r²SCAN run on a-InGaZnO (In:Ga:Zn = 2:1:3), Zn atom (bonded to 5 O; 2.15 Å from the defect) at an O vacancy holding two H (charge +2; as one H on metal and a hydroxyl; the missing O was bonded to 1 In and 3 Zn; nearest metals Zn at 1.7 Å, Zn at 2.2 Å, Zn at 2.2 Å, In at 2.5 Å and Zn at 3.0 Å) (remark: such values missed their lab check; a learned potential made the glass) finished: quadrupole coupling C_Q of ⁶⁷Zn = -24.1 MHz, field-gradient asymmetry η = 0.76